First-principles data

* rutile GeO2 in P42/mnm, N on O's site next to a vacancy of O, charge -1, atom: Ge with 1 N at 1.80 Å and 4 O at 1.82 to 1.90 Å, 1.8 Å from the defect: PBEsol ΔSCF on r2SCAN geometries (remark: such values missed their lab check) Ge 2p core-level shift (CLS) referenced to the ideal bulk crystal -0.70 eV
* CoSi in No. 198, isolated [110] wire in vacuum, 0.81 nm in diameter,, 30 atoms per repeat, as Co15Si15: PBEsol on rescaled r2SCAN geometries max. site magnetic moment 1.24 μ_B, min. on-site moment μ_min (negative if antiparallel to μ_max) -0.15 μ_B, sum of local magnetic moments per 30-atom cell 5.29 μ_B
* non-crystalline InGaZnO4 formed by cooling at 270 kelvin per picosecond, O atom (bonded to 2 In and 2 Zn; 2.69 Å from the defect) at an O vacancy holding two H (charge 0; as two H on metals; the missing O was bonded to 2 Ga and 1 Zn; nearest metals Zn at 1.8 Å, Ga at 2.0 Å, Ga at 2.2 Å, In at 3.6 Å and Zn at 3.7 Å): LAK on r2SCAN geometries (remark: such values missed their lab check; a learned potential made the glass; includes a lasting rearrangement of the glass) nuclear quadrupole coupling constant C_Q of ¹⁷O 1.17 MHz
* gas-phase reaction Al(CH3CH(CH3)O)(CH3)2 + cyclo[OSiH2OSiH2OSiH2OSiH2] → Al(OSiH2OSiH2OSiH2OSiH2CH3)(CH3CH(CH3)O)(CH3), second reactant: a molecular model of a siloxane ring of four Si; surface modeled: silica: PBE0-D3(BJ)//ωB97X-D3(BJ) (remark: not checked against measurements; the new group bends back onto the metal, which a surface may not allow) reaction enthalpy ΔHr (298 K) -140.5 kJ/mol
* α-cristobalite SiO2(101) with single silanols (one OH per surface Si) at 4.9 per nm², reaction O-H* + O-BCl2* → (O)2BCl* + HCl (later ligand exchange; following O-H* + BCl3 → O-BCl2* + HCl; the grafted B is bonded to one O of the surface), 1.63 nm² cell: r2SCAN+rVV10 ZPE correction to Ea -0.04 eV, zero-point vibrational energy (ZPVE) correction to the reaction energy for forming the separated products -0.12 eV
* gas-phase dissociative ionization e⁻ + TeMe(SiH3) → Te(SiH3) + CH3⁺ + 2 e⁻: ωB97M-V//ωB97X-D3(BJ) (remark: not checked against measurements) 0 K thermochemical threshold energy 11.90 eV
* unpassivated silicon (100) in the p(2×2) tilted-dimer structure, Si atom (in SiH3; bonded to 3 H, and to Si of the surface) of reacted SiH3Cl (split into SiH3 (on Si) and Cl (on Si)), coverage 0.85 per nm²: HSE06 ΔSCF on r2SCAN+rVV10 geometries (remark: not checked against measurements; other products may be lower) Si 2p3/2 XPS chemical shift vs. the Si atom bonded to 3 H and Cl in the free SiH3Cl molecule -2.89 eV
* ZnO:Al (P6_3mc, N_Al = 8.8×10²⁰ cm⁻³, substitutional on 2.08% of the Zn sublattice), periodic array of neutral dopants, at the undoped r2SCAN lattice, no spin-orbit coupling: r²SCAN (remark: not checked against measurements) impurity potential seen by electrons 1.05 eV from EC at a crystal momentum transfer of 0.60 Å⁻¹ (rms matrix element × V_cell) 12 eV Å³
* Cu in Fm-3m, F-S pair (F on Cu's site and S on Cu's site), 108-site supercell: PBEsol on rescaled r2SCAN geometries (remark: not checked against measurements; the two sharing one site, which wasn't tried, may be lower; only an order of magnitude, with no vibrational entropy) log₁₀ K_pair at 100 °C (dilute-limit equilibrium ratio of pair concentration to the product of isolated-solute concentrations, all per host atom) 5.7, log₁₀ K_pair at 400 °C (dilute-limit equilibrium ratio of pair concentration to the product of isolated-solute concentrations, all per host atom) 3.2
* amorphous In2O3 (a-In2O3), O atom (bonded to 4 In; 3.25 Å from the defect) at an O vacancy holding one H (charge +1; as H on metal; the missing O was bonded to 3 In; nearest metals In at 2.3 Å, In at 2.7 Å, In at 2.8 Å, In at 2.8 Å and In at 3.6 Å): HSE06 on r2SCAN geometries (remark: such values missed their lab check; a learned potential made the glass) nuclear quadrupole coupling constant C_Q of ¹⁷O 4.54 MHz
* gas-phase reaction TaCl4(NHiPr) → TaCl4(NH2) + propene: ωB97M(2)//PBE0-D3(BJ) (remark: not checked against measurements) ΔrH(298 K) 81.8 kJ/mol
* monoclinic ZrO2 in P21/c, vacancy of O next to interstitial H, charge -2, spin 1/2, on the O site with 4 Zr at a mean 2.21 Å, about C1 symmetry, nucleus: O with 4 Zr at 2.13 to 2.29 Å, 2.29 Å from the atom with the most spin: HSE06 ¹⁷O A_iso -3.67 MHz, electron–nuclear dipolar coupling constant T for ¹⁷O (A∥ = A_iso + 2T) -3.03 MHz, e²qQ/h for ¹⁷O -0.53 MHz, quadrupole asymmetry parameter 0.68, N↑ − N↓ in the atom's Voronoi cell 0.041 electrons, Np↑ − Np↓ in the atom's PAW sphere 0.007 electrons
* 3C-SiC in F-43m, Sr on C's site, charge +4, no free-carrier scattering, 1e20 defects/cm³: PBEsol (partly with r2SCAN force constants) + T-matrix and Boltzmann transport (remark: the same calculation in r2SCAN missed its lab check on dopants that give free carriers; from a small supercell, whose images affect the defect strongly; rough, as an atom is too loosely held to be harmonic) κL (300 K, defect mass perturbation only) 202 W/m-K
* reactant complex of the gas-phase reaction Si(CH3)2(N(CH3)2)2 + HOSiH2OSiH2OH → Si(CH3)2(N(CH3)2)(OSiH2OSiH2OH) + HN(CH3)2, singlet; second reactant: a molecular model of a pair of neighbouring silanols; surface modeled: silica: ωB97X-D3(BJ) relative entropy at 298 K and 1 bar (vs. separated reactants) -215.0 J/(mol K), Hirshfeld partial charge summed over the first reactant's atoms 0.24 e
* bare monoclinic HfO2(001), ordered monolayer of the phosphonic acid C2H7O3P (R-PO(OH)2 → RPO3H* + H*, R = ethyl, H* on a surface anion), 3.79 molecules per nm², 1 per cell: rev-vdW-DF2 (remark: not checked against measurements) reaction energy per molecule relative to the uncoated surface and gas-phase molecules (negative = favorable) -3.52 eV, grafting energy per unit area from the vapour onto the ungrafted surface (negative = favourable) -13.3 eV/nm²
* SiHOC(CF3)(CHC(CF3)(O)) on the (211) surface of rhodium: optB88-vdW//rev-vdW-DF2 (remark: the same calculation in rev-vdW-DF2 missed its lab check; some starts fell apart, so it may be short-lived) formation energy w.r.t. H2O(g), CH4(g), SiH4(g), HF(g) and H2(g) 5.54 eV